Q: What does HSE06-D3(BJ) on r2SCAN+rVV10 geometries give for a HfSSe/GaSe van der Waals bilayer in AbbA CaB stacking, upper HfSSe layer with Se facing GaSe, S facing vacuum and Hf in between (stacking order: bottom → top, anions: uppercase, in-plane lattices: strained to match) (remark: not checked against measurements; sensitive to the layer spacing, which this method didn't relax)?
A: The energy relative to AbbA BcA stacking is 14.19 meV per unit cell.